{"formula": "gas-phase reaction RuCpH(CO)2 → RuCp(CO)2 + H", "xc": "PBE0-D3(BJ)", "Ru-H bond length to the leaving ligand in the reactant [angstrom]": 1.588, "sum of Wiberg-Mayer bond orders to the leaving ligand": 0.69, "relaxed bond force constant k_relaxed for the bond that dissociates [N/m]": 251, "atoms-in-molecules (AIM) charge on the leaving ligand in the reactant [e]": -0.13, "D_e (frozen fragment geometries) [kJ mol⁻¹]": 322}